Calculated properties

FeB-type YNi [Pnma], r2SCAN structure, axes b < c < a; hybrid DFT (HSE06); Sharvin conductance per unit area through the (111) plane: 0.527 ×10¹⁵ S/m²
LuNiGa [Pnma], r2SCAN structure, axes b < a < c; DFT (r2SCAN); Sharvin conductance per unit area through the (001) plane: 0.370 ×10¹⁵ S/m²; Sharvin conductance per unit area through the (100) plane: 0.523 ×10¹⁵ S/m²; Sharvin conductance per unit area through the (010) plane: 0.593 ×10¹⁵ S/m²; Sharvin conductance per unit area through the (110) plane: 0.596 ×10¹⁵ S/m²; Sharvin conductance per unit area through the (101) plane: 0.485 ×10¹⁵ S/m²; Sharvin conductance per unit area through the (011) plane: 0.548 ×10¹⁵ S/m²
CsCl-type LiPb; r²SCAN with spin–orbit coupling (remark: not checked against measurements; the lattice has imaginary phonons at 295 K in one or more functionals); Sharvin conductance per unit area through the (001) plane: 0.622 ×10¹⁵ S/m²; Sharvin conductance per unit area through the (110) plane: 0.725 ×10¹⁵ S/m²; Sharvin conductance per unit area through the (111) plane: 0.797 ×10¹⁵ S/m²; orientation-averaged ballistic conductance per unit area: 0.722 ×10¹⁵ S/m²
Ba3Ir4Ge16 [I4/mmm], r2SCAN structure; DFT-PBEsol; Sharvin conductance per unit area through the (001) plane: 0.243 ×10¹⁵ S/m²; Sharvin conductance per unit area through the (100) plane: 0.338 ×10¹⁵ S/m²; Sharvin conductance per unit area through the (110) plane: 0.332 ×10¹⁵ S/m²; Sharvin conductance per unit area through the (101) plane: 0.334 ×10¹⁵ S/m²; Sharvin conductance per unit area through the (111) plane: 0.331 ×10¹⁵ S/m²
CaCoSi [P4/nmm], r2SCAN structure; LAK (remark: without dispersion, so weakly bound layers or chains may lie too far apart); Sharvin conductance per unit area through the (001) plane: 0.481 ×10¹⁵ S/m²; Sharvin conductance per unit area through the (100) plane: 0.392 ×10¹⁵ S/m²; Sharvin conductance per unit area through the (110) plane: 0.433 ×10¹⁵ S/m²; Sharvin conductance per unit area through the (101) plane: 0.438 ×10¹⁵ S/m²; Sharvin conductance per unit area through the (111) plane: 0.444 ×10¹⁵ S/m²
SrRh2Ge2 [I4/mmm], r2SCAN structure; r²SCAN with spin–orbit coupling; Sharvin conductance per unit area through the (001) plane: 0.396 ×10¹⁵ S/m²; Sharvin conductance per unit area through the (100) plane: 0.320 ×10¹⁵ S/m²; Sharvin conductance per unit area through the (110) plane: 0.319 ×10¹⁵ S/m²; Sharvin conductance per unit area through the (101) plane: 0.346 ×10¹⁵ S/m²; Sharvin conductance per unit area through the (111) plane: 0.327 ×10¹⁵ S/m²
TiGeSb [P4/nmm], r2SCAN structure; DFT (r2SCAN); Sharvin conductance per unit area through the (001) plane: 0.250 ×10¹⁵ S/m²; Sharvin conductance per unit area through the (100) plane: 0.563 ×10¹⁵ S/m²; Sharvin conductance per unit area through the (110) plane: 0.482 ×10¹⁵ S/m²; Sharvin conductance per unit area through the (101) plane: 0.519 ×10¹⁵ S/m²; Sharvin conductance per unit area through the (111) plane: 0.472 ×10¹⁵ S/m²
YHg3 [P6_3/mmc], r2SCAN structure; r²SCAN with spin–orbit coupling; Sharvin conductance per unit area through the (0001) plane: 0.485 ×10¹⁵ S/m²; Sharvin conductance per unit area through the (10-10) plane: 0.521 ×10¹⁵ S/m²; Sharvin conductance per unit area through the (11-20) plane: 0.535 ×10¹⁵ S/m²; Sharvin conductance per unit area through the (10-11) plane: 0.521 ×10¹⁵ S/m²